DFT results

r²SCAN+rVV10 gives the reaction O-H* + InCp → O-In* + CpH (first ligand exchange) on hydroxylated wurtzite ZnO(0001), with 5.6 bridging OH per nm² (1.08 nm² cell) (remark: the polar slab has an unscreened field) an In-O internuclear distance across the new bond in the optimized product structure of 2.10 Å.